First-principles data

gaseous NiCl2(OMe2) was studied in PBE0-D3(BJ), where its Ni-Cl internuclear separation (center-ligand) equals 2.122 Å, its Ni-O internuclear separation (center-ligand) equals 2.020 Å, its IAO partial charge of the central Ni atom equals 1.20 e and its Bader charge of the central Ni atom equals 1.15 e.
gaseous NiCl2(py) (py: pyridine) was studied in PBE0-D3(BJ), where its Ni-Cl internuclear separation (center-ligand) equals 2.134 Å, its Ni-N internuclear separation (center-ligand) equals 2.004 Å, its IAO partial charge of the central Ni atom equals 1.17 e and its Bader charge of the central Ni atom equals 1.11 e.
Within PBE0-D3(BJ), gaseous NiCl2(NHMe2) is found to have a Ni-Cl internuclear separation (center-ligand) of 2.126 Å, a Ni-N internuclear separation (center-ligand) of 2.024 Å, an IAO partial charge of the central Ni atom of 1.14 e and a Bader charge of the central Ni atom of 1.08 e.
the gas-phase ligand exchange Ni(acac)2 + AlCl3 → Ni(acac)Cl + Al(acac)Cl2 (acac: acetylacetonate) was studied in ωB97X-D3(BJ), where its length of the newly formed Ni–Cl bond in the first product equals 2.12 Å, its Mayer bond index for the Ni-Cl bond formed in the first product equals 1.01, its q_Hirshfeld(Ni) in product 1 equals 0.41 e, its length of the newly formed Al–O bond in the second product equals 1.80 Å, its Mayer bond index for the Al-O bond formed in the second product equals 1.56 and its Al Hirshfeld charge (product 2) equals 0.47 e.